Simulation summary

With r²SCAN+rVV10, we obtain for YP8I3 [P-1] a magnetic moment of 0.00 μB/atom.